Simulation summary

Calculations on ThCr2Si2-type SrCo2Si2 (I4/mmm) (on the lattice of LaCo2Si2) with LAK yield a density of states within about 0.2 eV of the Fermi level of 0.335 states/eV per atom.